Simulation summary

* gas-phase reaction Si(OtBu)4 + NH3 → Si(NH2)(OtBu)3 + tBuOH: PBE0-D3(BJ) (remark: not checked against measurements; the barrier from the reactants' complex may be much higher) H_TS − ΣH(separated reactants) at 298 K, one step 154.2 kJ/mol, ΔS_act at 298 K, 1 bar (one step, reactants at infinite separation) -158 J/(mol K)
* extra Bi atom in OSG (SiCOH) with a methyl group on every Si, cell average, taking the minimum-energy configuration from each cell: HSE06 on r2SCAN geometries (remark: not checked against measurements; the glass is a bond-switching model) (+2/+1) defect level above the top of the valence band 1.12 eV, (+1/0) defect level above the top of the valence band 2.89 eV, (0/-1) defect level above the top of the valence band 5.23 eV
* an O vacancy with added N near the interface of amorphous SiO2 on amorphous InGaZnO4 (model 2), 1.8 Å into the amorphous SiO2 from interface 2: HISS (remark: one site in one model; the same calculation in HSE06 missed its lab check) E_t − E_v (+3/+2), a-InGaZnO4 1.03 eV, E_t − E_v (+2/+1), a-InGaZnO4 1.50 eV, E_t − E_v (+1/0), a-InGaZnO4 1.87 eV, E_t − E_v (0/-1), a-InGaZnO4 2.82 eV
* clean MgO(100) slab, O atom (bonded to 2 H, and to Mg of the surface; donating an H bond to O) of intact adsorbed H2O, surface coverage 0.71 nm⁻²: r2SCAN+rVV10 d_min(O–H) 0.96 Å, maximum bond distance r_max(O–H) 1.00 Å, adsorbate–substrate bond distance d(O–Mg) 2.19 Å, H···acceptor distance of the hydrogen bond donated to O 1.76 Å, height z (z = 0 at the top heavy atom of the adsorbate-free surface) 2.2 Å
* gaseous AsOBr, name: bromooxoarsenic: ωB97M-V//ωB97X-D3(BJ) (remark: not checked against measurements) vertical ionization energy 10.59 eV, adiabatic ionisation potential (AIP) 10.41 eV, vertical electron affinity (VEA) 1.54 eV, EA_adiab 1.83 eV, vertical detachment energy of the anion 2.07 eV
* monoclinic HfO2(010) between Mo(110) electrodes, O atom (bonded to 2 Hf at 2.09 to 2.72 Å and 3 Mo at 2.12 to 2.16 Å; 1.4 Å outside the electrode's outer plane) in a stack: PBEsol ΔSCF on r2SCAN geometries (remark: atoms' shifts narrowly missed their lab check; one small model of the interface; the shift's zero is unsure by a few tenths of an eV) O 1s core-electron binding energy shift (ΔCEBE), zeroed at the mean 3 to 5.5 Å from the metal in the monoclinic HfO2(010) layer 0.20 eV, ΔE_init(O 1s) relative to the mean binding energy 3–5.5 Å from the metal in monoclinic HfO2(010) 1.00 eV, screening part of the O 1s CLS vs. the mean line in m-HfO2(010) at 3–5.5 Å from the metal -0.80 eV
* amorphous InGaZnO4 with a low mass density of 5.53 g cm⁻³, O atom (bonded to 3 In; 3.77 Å from the defect) at an O vacancy (charge +2; the missing O was bonded to 2 Ga and 3 Zn; nearest metals Zn at 2.1 Å, Ga at 2.2 Å, Zn at 2.4 Å, Zn at 2.4 Å and Ga at 2.8 Å): r²SCAN (remark: such values missed their lab check; a learned potential made the glass; includes a lasting rearrangement of the glass) ¹⁷O quadrupole coupling constant (C_Q) 4.25 MHz, electric-field-gradient (EFG) asymmetry η 0.72
* RP-type layered perovskite Sr5Ti4O13, (001) film at +2% biaxial strain, space group Cmc21, the ideal Ruddlesden-Popper cell's axes a ≤ b, single domain at 0 K and fixed strain: LDA (remark: the same calculation in r2SCAN+rVV10 missed its lab check; the cell is polar, so this may be a frozen ferroelectric's response) smallest principal value of the zero-frequency dielectric tensor 33.7, intermediate principal value of the static permittivity tensor 81.7, static dielectric constant κ along the highest-permittivity principal axis 121